DFT results

We ran PET-OMat-S (machine-learned potential) on Al2PBi in No. 122 (-3% [001] uniaxial strain) and found that its energy relative to the unstrained cell is 3.993 meV/atom and its uniaxial stress, positive in tension is -1.646 GPa.

We ran DD-RSH-CAM+SOC on Ba3SrC8 in C2 (+1.8% shear strain between [100] and [010]) and found that its theoretical smallest direct gap is 4.883 eV.

When Pt2TaS3Te3 in No. 8 is calculated with rev-vdW-DF2, the density of states within about 0.4 eV of the Fermi level is 0.455 states/eV per atom.

We ran PET-OMat-S (machine-learned potential) on GaAgPd2 in No. 139 and found that its bulk modulus is 134 GPa.

We ran PBEsol on BAl4Sb5 in No. 82 (remark: doubtful) and found that its electron effective mass is 0.32 electron masses.

We ran rVV10 on InIr7 in No. 225 (remark: doubtful) and found that its density of states within about 0.2 eV of the Fermi level is 0.860 states/eV per atom.

When cadmium diarsenide in No. 98 is calculated with PBEsol, the elastic constant C33 is 90.72 GPa, the elastic constant C44 is 32.14 GPa and the Poisson's ratio (Hill average) is 0.305.

When Hg3CdTe2Se2 in No. 5 is calculated with PET-OMat-S (machine-learned potential), the transverse speed of sound in a polycrystal is 1.418 km/s and the elastic Debye temperature is 146.7 K.

We ran HSE06 on TaAg7O6 in No. 146 and found that its theoretical smallest direct gap is 1.851 eV.

We ran r²SCAN+D3(BJ) on Sr2HfS4 in Pbam and found that its hole mass (harmonic mean over directions) is 0.643 m_e.

When RbGaGeBr6 in P312 is calculated with PET-OMat-S (machine-learned potential), the elastic constant C44 is 4.65 GPa, the Poisson's ratio (Hill average) is 0.345, the longitudinal speed of sound in a polycrystal is 2.364 km/s, the transverse speed of sound in a polycrystal is 1.150 km/s and the elastic Debye temperature is 115.3 K.

When Sb4GaNAs4 in I-4 is calculated with HSE06 (remark: without LO-TO splitting), the highest zone-center phonon is 404 cm⁻¹.